Calculated properties

When an O atom (bonded to 2 In and 1 Zn; 3.28 Å from the defect) at interstitial H (charge +1; as a hydroxyl; nearest metals In at 2.6 Å, Ga at 2.6 Å, In at 2.7 Å, In at 3.1 Å and In at 3.2 Å) in non-crystalline In–Ga–Zn oxide with [In]:[Ga]:[Zn] = 2:1:3 is calculated with r2SCAN (remark: not checked against measurements; a learned potential made the glass; includes a lasting rearrangement of the glass; without the cell's charged background, about 0.2 eV higher per unit of positive charge; with the core hole its sign may differ), the O 1s binding energy shift in the initial-state approximation, relative to the O mean in the pristine film is -0.28 eV and the change in the atom's initial-state O 1s binding energy on introducing the defect is -0.06 eV.

We ran r2SCAN on an O atom (neighbours Zn at 2.02 Å (which has 3 O), Zn at 2.04 Å (4 O), In at 2.12 Å (5 O), In at 2.18 Å (5 O); 2.82 Å from the defect) at an O vacancy holding one H (charge +1; as H on metal; the missing O was bonded to 2 In and 2 Zn; nearest metals In at 1.9 Å, Zn at 2.0 Å, Zn at 2.4 Å, In at 2.6 Å and Ga at 3.5 Å) in non-crystalline In–Ga–Zn oxide with [In]:[Ga]:[Zn] = 5:1:3 (remark: not checked against measurements; a learned potential made the glass; without the cell's charged background, about 0.2 eV higher per unit of positive charge; with the core hole its sign may differ) and found that its O 1s binding energy shift in the initial-state approximation, relative to the O mean in the pristine film is 0.50 eV and its change in the atom's initial-state O 1s binding energy on introducing the defect is 0.57 eV.

When an O atom (bonded to 3 In and 1 Ga; 2.78 Å from the defect) at an O vacancy holding one H (charge -1; as H on metal; the missing O was bonded to 1 In and 2 Ga; nearest metals Ga at 1.5 Å, In at 1.6 Å, Ga at 2.3 Å, Ga at 3.3 Å and In at 3.4 Å) in amorphous In-Ga oxide (In:Ga = 1:2) is calculated with r2SCAN (remark: not checked against measurements; a learned potential made the glass; metals trap two of the electrons, and in HSE06 such forms are almost never as stable as charge +1; without the cell's charged background, about 0.2 eV higher per unit of positive charge; with the core hole its sign may differ), the O 1s binding energy shift in the initial-state approximation, relative to the O mean in the pristine film is 0.39 eV and the change in the atom's initial-state O 1s binding energy on introducing the defect is 0.21 eV.

When an O atom (bonded to 3 In and 1 Ga; 3.12 Å from the defect) at an O vacancy holding one H (charge -1; as H on metal; the missing O was bonded to 1 In, 1 Ga and 1 Zn; nearest metals In at 1.8 Å, Zn at 2.1 Å, Ga at 2.3 Å, In at 3.2 Å and In at 3.3 Å) in non-crystalline In–Ga–Zn oxide with [In]:[Ga]:[Zn] = 2:3:1 is calculated with r2SCAN (remark: not checked against measurements; a learned potential made the glass; it may ionize in a larger cell; metals trap two of the electrons, and in HSE06 such forms are almost never as stable as charge +1; includes a lasting rearrangement of the glass; without the cell's charged background, about 0.2 eV higher per unit of positive charge; with the core hole its sign may differ), the O 1s binding energy shift in the initial-state approximation, relative to the O mean in the pristine film is 0.83 eV and the change in the atom's initial-state O 1s binding energy on introducing the defect is -0.15 eV.

We ran r2SCAN on an O atom (bonded to 3 Ga; 2.64 Å from the defect) at an O vacancy holding one H (charge +1; as H on metal; the missing O was bonded to 2 Ga and 1 Zn; nearest metals Ga at 1.6 Å, Zn at 2.4 Å, Ga at 2.4 Å, Ga at 3.1 Å and Ga at 3.1 Å) in amorphous gallium zinc oxide with an atomic Ga:Zn ratio of 2:1 (remark: not checked against measurements; a learned potential made the glass; without the cell's charged background, about 0.2 eV higher per unit of positive charge; with the core hole its sign may differ) and found that its O 1s binding energy shift in the initial-state approximation, relative to the O mean in the pristine film is 0.45 eV and its change in the atom's initial-state O 1s binding energy on introducing the defect is 0.09 eV.

We ran r2SCAN on an O atom (bonded to 2 In and 1 Ga; to 3 In and 1 Ga without the defect; 2.72 Å from the defect) at an O vacancy (charge +2; the missing O was bonded to 4 In; nearest metals In at 2.2 Å, In at 2.4 Å, In at 2.6 Å, In at 2.7 Å and In at 3.5 Å) in amorphous indium gallium oxide with an atomic In:Ga ratio of 2:1 (remark: not checked against measurements; a learned potential made the glass; without the cell's charged background, about 0.2 eV higher per unit of positive charge; with the core hole its sign may differ) and found that its O 1s binding energy shift in the initial-state approximation, relative to the O mean in the pristine film is 0.13 eV and its change in the atom's initial-state O 1s binding energy on introducing the defect is -0.02 eV.

When an O atom (bonded to 4 In; 2.35 Å from the defect) at an O vacancy (charge 0; the missing O was bonded to 4 In; nearest metals In at 2.0 Å, In at 2.0 Å, In at 2.5 Å, In at 2.6 Å and In at 3.3 Å) in amorphous In-Zn oxide (In:Zn = 2:1) is calculated with r2SCAN (remark: not checked against measurements; a learned potential made the glass; it may ionize in a larger cell; includes a lasting rearrangement of the glass; with the core hole its sign may differ), the O 1s binding energy shift in the initial-state approximation, relative to the O mean in the pristine film is 0.58 eV and the change in the atom's initial-state O 1s binding energy on introducing the defect is 0.60 eV.

We ran r2SCAN on an O atom (bonded to 2 In and 2 Ga; 3.40 Å from the defect) at interstitial H (charge +1; as a hydroxyl; nearest metals Ga at 2.5 Å, In at 2.6 Å, In at 2.8 Å, In at 3.1 Å and In at 3.3 Å) in non-crystalline In–Ga–Zn oxide with [In]:[Ga]:[Zn] = 3:2:1 (remark: not checked against measurements; a learned potential made the glass; without the cell's charged background, about 0.2 eV higher per unit of positive charge; with the core hole its sign may differ) and found that its O 1s binding energy shift in the initial-state approximation, relative to the O mean in the pristine film is 0.42 eV and its change in the atom's initial-state O 1s binding energy on introducing the defect is 0.06 eV.